Simulation summary

| crystal | space group | system | functional | result | measured |
|---|---|---|---|---|---|
| hafnon (hafnium(IV) silicate) | - | (110) face, slab thickness = 9.4 Å | DFT (LDA) | IP 8.19 eV | - |
| tetragonal LiErO$_{2}$ | - | - | DFT-PBE | unit-cell edge length a 4.408 angstrom; lattice parameter c 10.57 angstrom; density 6.671 g/cm^3; mean nearest-neighbor separation 2.225 angstrom; minimum atomic pair distance r$_{min}$ 2.225 angstrom | a = 4.42, c = 10.2 Å (tetragonal, α-LiFeO2 type, X-ray diffraction) |
| LiBSTe | Pmm2 | neutral Li vacancy, 32-atom cell | DFT-PBE | average DOS within approximately ±0.4 eV of the Fermi level 0.162 states/eV per atom | - |
| dithallium oxide | R$\bar{3}$m | nanosheet, number of layers: 3 | r2SCAN+rVV10 | electron affinity (EA) 3.95 eV | - |